DFT results

We ran r2SCAN+rVV10 on stannite Cu₂GeSe₄Zn (001) (space group I4̄2m, No. 121) and found that its EA (semi-local DFT) is 4.58 eV and its semi-local DFT ionization potential (IP) is 4.69 eV.
When B₃LaO₁₀Sr₄ (010) (space group Cm, No. 8) is calculated with DFT (r2SCAN) (remark: from the mean of two faces 0.4 eV apart; a learned potential puts a cut that couldn't be used 0.28 J/m² lower), the EA (semi-local DFT) is 0.77 eV and the semi-local DFT ionization potential (IP) is 5.39 eV.